According to r²SCAN-D4//ωB97X-D3(BJ), the gas-phase DEA reaction VO(OH)2 + e⁻ → V(OH)2 + O⁻ (remark: not checked against measurements) has a thermodynamic threshold (T = 0 K) of 4.98 eV.
At the CCSD(T)//ωB97X-D3(BJ) level, the process e⁻ + MoO(OH)2 → MoO(OH) + OH⁻ (dissociative attachment, gas phase) (remark: not checked against measurements; some of this molecule's thresholds have a large triples correction; a ground state's spin is unsure) shows a thermodynamic threshold (T = 0 K) of 2.58 eV.
According to B2GP-PLYP-D3(BJ)//ωB97X-D3(BJ), the gas-phase dissociative ionization e⁻ + SiH3Me → SiH2Me + H⁺ + 2 e⁻ (remark: not checked against measurements) has a thermodynamic threshold (T = 0 K) of 17.43 eV.
At the PBE0-D3(BJ)//ωB97X-D3(BJ) level, the process e⁻ + Zr(NH2)2 → Zr(NH2) + NH2⁻ (dissociative attachment, gas phase) (remark: not checked against measurements; a ground state's spin is unsure) shows a thermodynamic threshold (T = 0 K) of 3.78 eV.
At the PBE0-D3(BJ)//ωB97X-D3(BJ) level, the gas-phase dissociative ionization e⁻ + BCl2(NMe3) → BCl(NMe3)⁺ + Cl + 2 e⁻ (remark: not checked against measurements) shows a thermodynamic threshold (T = 0 K) of 10.39 eV.
At the PBE0-D3(BJ)//ωB97X-D3(BJ) level, the gas-phase dissociative electron attachment e⁻ + FeMe → Fe + CH3⁻ (remark: not checked against measurements) shows a thermodynamic threshold (T = 0 K) of 2.00 eV.
According to PBE0-D3(BJ)//ωB97X-D3(BJ), the gas-phase dissociative ionization e⁻ + HfEtCl → HfEt + Cl⁺ + 2 e⁻ (remark: not checked against measurements; the spin-orbit correction may lower a closed shell slightly too much) has a thermodynamic threshold (T = 0 K) of 18.17 eV.
According to B2GP-PLYP-D3(BJ)//ωB97X-D3(BJ), the process e⁻ + GaH(OH)2 → GaH(OH) + OH⁻ (dissociative attachment, gas phase) (remark: not checked against measurements) has a thermodynamic threshold (T = 0 K) of 2.75 eV.